Calculated properties

compound	symmetry	case	theory	result
FeV(BO₃)₂	R-3, no. 148	start: HSE06	spin-polarised G₀W₀@HSE06	height of the lowest empty d state above the conduction band bottom from one-shot GW on top of HSE06 0.00 eV
Mn2Cu3Ga	R-3m	(01-15) surface	r²SCAN	WF 4.42 eV
Y₂RuO₆	C2/c, no. 15	-	r²SCAN	volume 12.7 Å^3/atom
MgCdZn₂O₄	I-42m, no. 121	-	r²SCAN	ΔEf -1.81 eV atom⁻¹
Sr₂MoOS₃	Immm, no. 71	-	r²SCAN	highest magnetic moment on any atom 0.87 μ_B; saturation magnetization 0.00 T; absolute DOS spin polarization at EF 0.00 %
AlV₂O₄	Imma, no. 74	-	r²SCAN+U	K0 199 GPa
LaFeSiH	P4/mmm, no. 123	-	PBEsol+DMFT at 600 K with a fixed double counting	percentage of magnetic-ion-derived states at the poorer edge of the DMFT gap Eg, reported as 0 if Eg is zero or set by a wide band 0.00 %
Cu2VO5	Pnnm	-	r²SCAN	calculated density 4.13 g/cm3; energy relative to competing phases 53 meV atom⁻¹; cohesive energy 4.77 eV atom⁻¹